r2SCAN+rVV10 gives amorphous Te₀.₇₅Ge₀.₁₄Sb₀.₁₁ (remark: a learned potential made the glass) a ρ of 5.652 g/cm3, a Young modulus of 21.1 GPa, a mean coordination number (MCN) of 2.59, an avg. bond length of 2.792 Å and a formation energy per atom of 0.0591 eV/atom. DFT-r2SCAN predicts that a-C0.42Si0.35H0.23 (density 2.383 g/cm³) (remark: a learned potential made the glass) has a static dielectric constant of 8.77.